Calculated properties

Formula & Space group & Functional & Result \\
\hline
PuBr$_3$Cl & No. 74 & r2SCAN+rVV10 & magnitude of the Pu spin magnetic moment with spin-orbit coupling 3.85 μ_B \\
Na$_2$PuF$_6$ & No. 71 & r2SCAN+U & magnitude of the Pu spin magnetic moment with spin-orbit coupling 3.39 μ_B \\
Ac3US7 & Cmcm & r2SCAN+rVV10 & magnitude of the U spin magnetic moment with spin-orbit coupling 1.08 μ_B \\
Co$_2$Ta$_{11}$Se$_8$ & No. 58 & r2SCAN meta-GGA & magnitude of the Co spin magnetic moment with spin-orbit coupling 1.26 μ_B \\
BaPdNpS3 & P21/m & r2SCAN meta-GGA & magnitude of the Np spin magnetic moment with spin-orbit coupling 3.13 μ_B \\
Th$_2$PuSe$_3$ & No. 164 & r2SCAN+rVV10 & magnitude of the Pu spin magnetic moment with spin-orbit coupling 4.87 μ_B \\
Ra$_2$NiF$_6$ & No. 139 & r2SCAN+U & magnitude of the Ni spin magnetic moment with spin-orbit coupling 1.72 μ_B \\
CsMnTe$_2$ & No. 12 & r2SCAN+rVV10 & magnitude of the Mn spin magnetic moment with spin-orbit coupling 3.93 μ_B \\